Si vacancy with N in place of C beside it near the interface of nitrided SiO2 on the polar faces of 4H-SiC, Si-face 4H-SiC(0001)/nitrided SiO2 interface 1, 3.2 Å on the 4H-SiC side by TASK (remark: one site in one model; the defect moves or rebonds away from this site; includes a wider rearrangement of the stack; its rebonding leaves an atom further out short of a bond; the same calculation in HSE06 missed its lab check) → ε(+3/+2) − E_VBM, 4H-SiC 0.12 eV, ε(+2/+1) − E_VBM, 4H-SiC 0.13 eV